Simulation summary

PBE predicts that Li3CaMnAs3 (space group R-3) has a ΔH<sub>f</sub> of -0.59 eV/atom.
r2SCAN+rVV10 predicts that WBiBr (space group P-6m2) has a density of states N(E) averaged over approximately E<sub>F</sub> ± 0.2 eV of 0.686 states/eV per atom.
LDA gives ordered Mg<sub>0.125</sub>Zn<sub>0.875</sub>O (space group R3m) ((10-10) in-plane biaxial strain of -1.5%) a computed minimum direct band gap of 0.662 eV.
PBEsol gives Pt2Ir2GeSi3 (space group Pm) (on the lattice of Pt2Ni2GeSi3) a density of states N(E) averaged over approximately E<sub>F</sub> ± 0.2 eV of 0.132 states/eV per atom.
PBE+SOC gives GeTeO<sub>4</sub> (space group Cmmm) (at 10 gigapascals) a directionally averaged hole effective mass (harmonic mean) of 0.569 m_e.
WC predicts that TaRuCoAl (space group P4mm) ((001) in-plane biaxial strain of +0.75%) has a density of states N(E) averaged over approximately E<sub>F</sub> ± 0.2 eV of 0.542 states/eV per atom and an avg. Fermi velocity v<sub>F</sub> of 3.290 10⁵ m/s.
PBEsol gives CrSb (space group P63/mmc) (on the lattice of TiSb) a density of states N(E) averaged over approximately E<sub>F</sub> ± 0.2 eV of 0.602 states/eV per atom, a degree of spin polarisation around E<sub>F</sub> of 63.68 % and a maximum local spin moment of 2.882 μB. Experimentally, unstrained CrSb (B8_1 (NiAs type), P63/mmc) has an ordered moment of 2.7 μB (for Cr, given as 2S, below Neel point, neutron diffraction).
SevenNet-0 (machine-learned potential) predicts that Sr<sub>2</sub>SnPbO<sub>6</sub> (space group I4/m) has a relative energy vs. the Pmm2 polymorph of -55.58 meV atom⁻¹.